Simulation summary

Task: estimate the r²SCAN+rVV10 result for Li₂AuSb [F4̄3m, #216].
Answer: ρ 7.96 g cm⁻³, E_compound − E_competing phases 1 meV per atom, energy of cohesion 3.02 eV atom⁻¹ and electronic density of states at the Fermi level N(EF) 0.05 per eV per atom

Task: estimate the r²SCAN+rVV10 result for AgPO3 [P21/c].
Answer: ρ 4.82 g cm⁻³, E_compound − E_competing phases 31 meV per atom and energy of cohesion 4.76 eV atom⁻¹

Task: estimate the r²SCAN+rVV10 result for Sb₂Br₉ [P3̄m1, #164].
Answer: ρ 3.62 g cm⁻³, E_compound − E_competing phases 125 meV per atom, energy of cohesion 2.08 eV atom⁻¹ and electronic density of states at the Fermi level N(EF) 0.27 per eV per atom

Q: What does DFT (PBEsol) give for Mg₂Hg₂Al [P3, #143]?
A: The ρ is 7.94 g cm⁻³ and the electronic density of states at the Fermi level N(EF) is 0.36 per eV per atom.

Q: What does DFT (PBEsol) give for BaHgO₂ [P2₁2₁2, #18]?
A: The ρ is 7.64 g cm⁻³.

Experiment gives PbS (Fm-3m) a density of 7.61 g/cm³ (298 K) and a cohesive energy of 570 kJ/mol (heats of formation).
Q: What does r2SCAN meta-GGA give for lead sulfide [Cmcm, #63]?
A: The ρ is 7.44 g cm⁻³ and the energy of cohesion is 3.53 eV atom⁻¹.

Task: estimate the r2SCAN meta-GGA result for dolomite-type barium titanium borate.
Answer: ρ 4.18 g cm⁻³, E_compound − E_competing phases -9 meV per atom and energy of cohesion 6.67 eV atom⁻¹

Task: estimate the r2SCAN meta-GGA result for CaLa₃P₂Se₂ [R3̄m, #166].
Answer: ρ 5.08 g cm⁻³, E_compound − E_competing phases 5 meV per atom, energy of cohesion 5.32 eV atom⁻¹ and electronic density of states at the Fermi level N(EF) 0.18 per eV per atom

Q: What does r2SCAN meta-GGA give for PbFCl-type calcium fluorobromide [P4/nmm, #129]?
A: The ρ is 3.73 g cm⁻³, the E_compound − E_competing phases is -24 meV per atom and the energy of cohesion is 4.73 eV atom⁻¹.

Q: What does r²SCAN+rVV10 give for Ge₇SiAs₈Se₈ [C2/c, #15]?
A: The ρ is 4.78 g cm⁻³, the E_compound − E_competing phases is 6 meV per atom and the energy of cohesion is 3.52 eV atom⁻¹.

Q: What does r2SCAN meta-GGA give for Li₇Zn₅Ge₃ [P3m1, #156]?
A: The ρ is 4.58 g cm⁻³, the E_compound − E_competing phases is 67 meV per atom, the energy of cohesion is 2.28 eV atom⁻¹ and the electronic density of states at the Fermi level N(EF) is 0.13 per eV per atom.

Q: What does r²SCAN+rVV10 give for Cs₂AgCeCl₆ [Fm3̄m, #225]?
A: The ρ is 3.80 g cm⁻³, the E_compound − E_competing phases is 11 meV per atom and the energy of cohesion is 3.90 eV atom⁻¹.

Task: estimate the r2SCAN meta-GGA result for MnPdAs₂ [P3̄m1, #164].
Answer: ρ 7.51 g cm⁻³, E_compound − E_competing phases 59 meV per atom, energy of cohesion 3.62 eV atom⁻¹ and electronic density of states at the Fermi level N(EF) 0.44 per eV per atom

Task: estimate the r²SCAN+U result for FeRhO₃ [R3̄, #148].
Answer: ρ 6.57 g cm⁻³ and E_compound − E_competing phases 45 meV per atom

Q: What does DFT (PBEsol) give for BaUO₂Br₆ [P1, #1]?
A: The ρ is 4.54 g cm⁻³.

Q: What does r²SCAN+rVV10 give for CaYS₂ [R3̄m, #166]?
A: The ρ is 3.71 g cm⁻³, the E_compound − E_competing phases is 17 meV per atom, the energy of cohesion is 5.56 eV atom⁻¹ and the electronic density of states at the Fermi level N(EF) is 0.33 per eV per atom.